{"formula": "IrSn", "sg": "Cmcm", "xc": "optB86b-vdW", "calculated band gap [eV]": 0.00}
{"formula": "PdAu3Al", "sg": "C2/m, no. 12", "xc": "r2SCAN+D3(BJ)-ATM", "remark": "doubtful: it includes the strain energy of another functional's geometry", "energy of formation [eV per atom]": -0.33}
{"formula": "Mg3Cd2Zn3O8", "sg": "P3m1, no. 156", "case": "neutral Zn-on-Cd antisite (Zn_Cd) (site 1 of 2), 64-atom cell", "xc": "PBE0-1/3", "calculated widest gap near the Fermi level [eV]": 3.701, "calculated gap between filled and empty levels [eV]": 3.701}
{"formula": "PbZnTe2", "sg": "P3m1, no. 156", "case": "atomically thin sheet, 1 layer", "xc": "HSE06+D3", "mean distance to the nearest neighbour [Å]": 2.777, "height between the outermost atoms [Å]": 5.187, "lattice constant a [Å]": 4.339}
{"formula": "InGa2B2P5", "sg": "R3m", "case": "(11-20) surface, 5.4 Å film", "xc": "DFT-LDA", "remark": "doubtful: the cells may differ in a second way, such as a distortion that only some of them made, so their differences needn't come from the stated change", "electron affinity [eV]": 4.61}
{"formula": "(1 0 0) HfCo4As2 surface", "sg": "P42/mnm, no. 136", "case": "7.0 Å film", "xc": "HSE", "remark": "doubtful: it includes the strain energy of another functional's geometry", "surface energy [J/m²]": 1.43}
{"formula": "Ca3Al4Sn2", "sg": "P31m, no. 157", "xc": "r²SCAN", "lattice constant a [Å]": 7.372, "lattice constant c [Å]": 4.545}
{"formula": "Mg3CdZn2Te3S3", "sg": "Pm, no. 6", "xc": "MACE-MPA-0 (machine-learned potential)", "energy of mixing from Mg3CdZn2S6 and Mg3CdZn2Te6 in the R3m structure [meV/atom]": 39.18}
{"formula": "(1 1 0) MoPd2Si3 surface", "sg": "Pmc21, no. 26", "case": "9.6 Å film", "xc": "GGA-PBEsol", "density of states within about 0.2 eV of the Fermi level [states/eV per atom]": 0.392}
{"formula": "WMoCrC3", "sg": "P3m1, no. 156", "xc": "r²SCAN", "density of states within about 0.2 eV of the Fermi level [states/eV per atom]": 0.212}
{"formula": "(1 0 0) SrRuPF surface", "sg": "P4/nmm, no. 129", "case": "4.0 Å film", "xc": "HISS", "remark": "doubtful: it includes the strain energy of another functional's geometry", "surface energy [J/m²]": 1.26}
{"formula": "Hf2MoGa5", "sg": "I4/mmm", "case": "neutral Ga vacancy (next to 6 Ga, 4 Hf and 2 Mo), 32-atom cell, from the pure elements", "xc": "PET-MAD-S 1.6 (machine-learned potential)", "defect formation energy [eV]": 1.29}
{"formula": "Hf2O", "case": "(001) slab, about 8 Å thick, with Ti for the outermost Hf", "xc": "HSE", "calculated band gap [eV]": 0.00}
{"formula": "Cd2HgZnS4", "sg": "P-4m2", "case": "neutral Zn-on-Hg antisite, 32-atom cell", "xc": "r²SCAN", "mean outward shift of the defect site's first shell of neighbours [Å]": -0.191, "largest shift of a host atom [Å]": 0.192}
{"formula": "Ba2SrAu6", "sg": "P6/mmm", "xc": "PET-OMAD-S (machine-learned potential)", "energy of formation [eV per atom]": -0.64}
{"formula": "CrRu3", "sg": "Imm2, no. 44", "case": "neutral missing Cr atom (v_Cr), 36-atom cell, Cr-rich", "xc": "r2SCAN+rVV10", "defect formation energy [eV]": 2.17}
{"formula": "(1 1 1) Ti6Al2C surface", "sg": "Fm-3m, no. 225", "case": "14.1 Å film", "xc": "DFT-LDA", "remark": "doubtful: it includes the strain energy of another functional's geometry", "surface energy [J/m²]": 2.19}
{"formula": "D019 WIr3", "case": "substitutional Rh on the Ir site (Rh_Ir), 1 in 18", "xc": "HSE", "density of states within about 0.4 eV of the Fermi level [states/eV per atom]": 0.440}
{"formula": "Sr4Ni2Pt6Si7Ge", "sg": "I-42m, no. 121", "xc": "r²SCAN", "density [g/cm³]": 8.788, "mean distance to the nearest neighbour [Å]": 2.602, "lattice constant a [Å]": 6.027, "lattice constant c [Å]": 19.85, "mean distance from Si to its 4 nearest neighbours [Å]": 2.450, "mean distance from Ge to its 4 nearest neighbours [Å]": 2.520}
{"formula": "Sn3S4Se2", "sg": "C2/m", "case": "sheet, 2 layers", "xc": "HSE06@PBE", "calculated band gap [eV]": 1.64}
{"formula": "MnIrCoAl", "sg": "F-43m", "case": "neutral Ir vacancy, 32-atom cell", "xc": "r²SCAN", "density of states within about 0.4 eV of the Fermi level [states/eV per atom]": 0.680, "spin polarisation near the Fermi level [%]": -8.07, "net spin moment of the cell [μB]": 36.6, "largest spin moment on one atom [μB]": 3.583}
{"formula": "Hf2Zr2S5Te3", "sg": "P1, no. 1", "case": "neutral Te-on-S antisite (Te_S) (site 4 of 5), 24-atom cell, from the pure elements", "xc": "vdW-DF3-opt2", "remark": "doubtful: it includes the strain energy of another functional's geometry", "defect formation energy [eV]": 1.34}
{"formula": "TiAl4", "sg": "I4/m, no. 87", "xc": "PBEsol+DMFT", "largest lasting moment of a d shell in the paramagnet [μB]": 0.237, "largest instantaneous moment of a d shell [μB]": 1.679, "mass enhancement of the quasiparticles": 1.117}
{"formula": "AgCu2PS4", "sg": "Pmn21", "case": "Mo substituting for P, 1 in 4", "xc": "HSE", "calculated widest gap near the Fermi level [eV]": 0.800, "calculated gap between filled and empty levels [eV]": 0.800, "net spin moment of the cell [μB]": 1, "largest spin moment on one atom [μB]": 0.655}
{"formula": "CoNiCu3Al5", "sg": "P4mm, no. 99", "xc": "r2SCAN+rVV10", "volume [Å³ per atom]": 12.3}
{"formula": "MnAl6", "sg": "Cmcm", "case": "In substituting for Mn, 1 in 4", "xc": "HSE", "density of states within about 0.4 eV of the Fermi level [states/eV per atom]": 0.314}
{"formula": "BSi2P", "sg": "I-42d", "case": "Ga substituting for B, 1 in 10", "xc": "r2SCAN+D3(BJ)", "substitution energy [eV]": 1.37}
{"formula": "(1 1 0) Sr3CaS4 surface", "sg": "P4/mmm, no. 123", "case": "5.9 Å film", "xc": "r²SCAN", "ionization potential [eV]": 4.80}
{"formula": "Ca2Zn3Ga4Si", "sg": "C222, no. 21", "case": "substitutional Sn on the Ga site (Sn_Ga) (site 3 of 3), 1 in 12", "xc": "PET-MAD-S 1.6 (machine-learned potential)", "substitution energy [eV]": 0.59}
{"formula": "Ta3NbRu12", "sg": "Im-3m", "xc": "revTPSS", "remark": "doubtful: it includes the strain energy of another functional's geometry", "energy of formation [eV per atom]": -0.15}
{"formula": "In3Se2S", "sg": "C2/m, no. 12", "xc": "vdW-DF-cx", "calculated widest gap near the Fermi level [eV]": 1.057, "calculated gap between filled and empty levels [eV]": 1.057}
{"formula": "In3AsS2", "sg": "Immm, no. 71", "case": "neutral H at an interstitial site (H_i), 30-atom cell", "xc": "r²SCAN", "density of states within about 0.4 eV of the Fermi level [states/eV per atom]": 0.239}